{"compound": "Ba3CaGa3", "space_group": "P63/mmc", "system": "(21-30) facet", "method": "DFT (r2SCAN)", "surface energy per unit area [J/m2]": 0.57}
{"compound": "Ti2TaSn", "space_group": "Cmcm", "system": "(010) surface", "method": "DFT (r2SCAN)", "surface energy per unit area [J/m2]": 1.83}
{"compound": "GaOZr3", "space_group": "Cmcm", "system": "(131) facet", "method": "DFT (r2SCAN)", "surface energy per unit area [J/m2]": 1.78}
{"compound": "IrSc3Zn2", "space_group": "Cmmm", "system": "(151) facet", "method": "DFT (r2SCAN)", "surface energy per unit area [J/m2]": 1.53}